r2SCAN+rVV10 run on V2Mo2O11 (P-1) finished: calculated V(dE_g/dV) = -2.22 eV, pressure coefficient of the energy gap (dE_g/dp) = 53.2 meV per GPa, calculated change in the minimum direct gap per unit volumetric strain = -2.28 eV
r²SCAN run on lithium metasilicate (Li2SiO3) (C222_1) finished: calculated V(dE_g/dV) = -5.72 eV, pressure coefficient of the energy gap (dE_g/dp) = 65.9 meV per GPa, calculated change in the minimum direct gap per unit volumetric strain = -5.81 eV